Computed values

r2SCAN run on MoTaNb2W4 (space group #12) finished: average nearest-neighbor distance at the 8-coordinate Mo site = 2.768 Å
r2SCAN run on TaMoW4 (space group #12) finished: average nearest-neighbor distance at the 8-coordinate Mo site = 2.760 Å